Calculated properties

IrAcB (#64) | r²SCAN | majority-minus-minority spin polarisation of the current 0.0 % | smallest principal value of the plasma frequency tensor 1.89 eV | maximum plasma frequency over all directions 2.34 eV | ρλ product 38.4 10⁻¹⁶ Ω m² | resistivity–mean free path product along the most favorable axis 30.5 10⁻¹⁶ Ω m² | highest ρλ among the transport axes 46.6 10⁻¹⁶ Ω m²